Computed values

Calculations on 2H-BaNiO₃ (space group P6₃/mmc) (biaxially strained by +1.5% in the (101̄0) plane) with optB86b-vdW yield an energy relative to the unstrained cell of 3.376 meV/atom and a mean in-plane stress, positive in tension of 3.062 GPa.